First-principles data

AgNiMn₂ (P4/mmm), (1 1 0) surface plane, film 4.1 angstroms in thickness
functional: DFT (PBE)
work function: 4.15 eV

Ni (Fm-3m), (001) surface, 21.1 Å film
functional: DFT (PBEsol)
work function: 5.00 eV
measured: work function 5.22 eV ((001) face)

WTaSi₄ (Cmmm), (0 1 0) surface plane, film 12.0 angstroms in thickness
functional: optB86b-vdW
work function: 4.47 eV

AuCu3-type Pd₃La, (1 1 1) surface plane, film 7.2 angstroms in thickness
functional: r2SCAN meta-GGA
work function: 3.56 eV

cubic zirconium mononitride, (1 1 0) surface plane, film 6.5 angstroms in thickness
functional: DFT (PBEsol)
work function: 2.54 eV
measured: ZrN (Fm-3m): work function 3.9 eV

CoRuV₂Si₂ (Pmn2₁), (1 0 0) surface plane, film 3.7 angstroms in thickness
functional: RPBE
work function: 4.38 eV

SnMn₃ (P6₃/mmc), (0001) surface plane, film 6.4 angstroms in thickness
functional: DFT (PBE)
work function: 4.41 eV

HfTeSe, atomically thin sheet
functional: DFT (PBEsol)
work function: 4.94 eV